Compound  Symmetry  Functional  Result
AlZnPt₂  P4/mmm, No. 123  r²SCAN  average QTAIM atomic volume of Pt 20.8 Å3; average QTAIM atomic volume of Zn 10.9 Å3; average QTAIM atomic volume of Al 4.5 Å3
Ti₂ScLi₃S₆  P1̄, No. 2  r²SCAN  average QTAIM atomic volume of Li 3.6 Å3; average QTAIM atomic volume of Sc 9.8 Å3; average QTAIM atomic volume of Ti 9.7 Å3; average QTAIM atomic volume of S 27.0 Å3
PuMnLiO₆  P3̄1c, No. 163  r²SCAN+U  average QTAIM atomic volume of Li 3.5 Å3; average QTAIM atomic volume of Mn 6.7 Å3; average QTAIM atomic volume of Pu 13.2 Å3; average QTAIM atomic volume of O 13.5 Å3
Sn₂GaSr₈  C2/m, No. 12  r²SCAN  average QTAIM atomic volume of Sr 29.0 Å3; average QTAIM atomic volume of Ga 72.5 Å3; average QTAIM atomic volume of Sn 67.6 Å3
Sc₄BBr₃Cl₂  C2/m, No. 12  r²SCAN  average QTAIM atomic volume of Sc 11.4 Å3; average QTAIM atomic volume of B 22.4 Å3; average QTAIM atomic volume of Br 32.7 Å3; average QTAIM atomic volume of Cl 29.9 Å3
C₁₄H₁₂F₂MnO₆  P2₁/c, No. 14  r²SCAN+rVV10  average QTAIM atomic volume of Mn 9.8 Å3; average QTAIM atomic volume of H 4.8 Å3; average QTAIM atomic volume of C 9.6 Å3; average QTAIM atomic volume of O 15.6 Å3; average QTAIM atomic volume of F 15.7 Å3
NiTa₃C  Cmcm, No. 63  r²SCAN  average QTAIM atomic volume of Ta 14.2 Å3; average QTAIM atomic volume of Ni 16.0 Å3; average QTAIM atomic volume of C 11.2 Å3
C₁₆H₁₀F₂O₃  P1̄, No. 2  r²SCAN+rVV10  average QTAIM atomic volume of C 9.4 Å3; average QTAIM atomic volume of H 6.1 Å3; average QTAIM atomic volume of O 14.9 Å3; average QTAIM atomic volume of F 15.2 Å3
BaTlAsS₄  P2₁/m, No. 11  r²SCAN+rVV10  average QTAIM atomic volume of Tl 30.8 Å3; average QTAIM atomic volume of Ba 26.3 Å3; average QTAIM atomic volume of As 13.8 Å3; average QTAIM atomic volume of S 30.4 Å3
PuLuRa₂O₆  Fm3̄m, No. 225  r²SCAN+U  average QTAIM atomic volume of Ra 26.4 Å3; average QTAIM atomic volume of Lu 11.6 Å3; average QTAIM atomic volume of Pu 14.2 Å3; average QTAIM atomic volume of O 14.4 Å3
CuGe3As4  Pmn21  r²SCAN  average QTAIM atomic volume of Cu 15.9 Å3; average QTAIM atomic volume of Ge 20.0 Å3; average QTAIM atomic volume of As 25.9 Å3
GaInBa₃Si₂  Imm2, No. 44  r²SCAN  average QTAIM atomic volume of Ba 31.2 Å3; average QTAIM atomic volume of In 30.7 Å3; average QTAIM atomic volume of Ga 26.1 Å3; average QTAIM atomic volume of Si 37.9 Å3
Cs₂Te₅  Cmcm, No. 63  r²SCAN+rVV10  average QTAIM atomic volume of Cs 39.1 Å3; average QTAIM atomic volume of Te 42.8 Å3
MnW₂VB₄  Pmm2, No. 25  r²SCAN  average QTAIM atomic volume of V 8.5 Å3; average QTAIM atomic volume of W 13.1 Å3; average QTAIM atomic volume of Mn 9.2 Å3; average QTAIM atomic volume of B 8.2 Å3
Ba₂NO₆H₃  P6̄2m, No. 189  r²SCAN  average QTAIM atomic volume of Ba 23.4 Å3; average QTAIM atomic volume of N 6.2 Å3; average QTAIM atomic volume of H 3.2 Å3; average QTAIM atomic volume of O 16.0 Å3
Au₅Er₂F₂₁  P1̄, No. 2  r²SCAN  average QTAIM atomic volume of Er 11.6 Å3; average QTAIM atomic volume of Au 18.3 Å3; average QTAIM atomic volume of F 13.6 Å3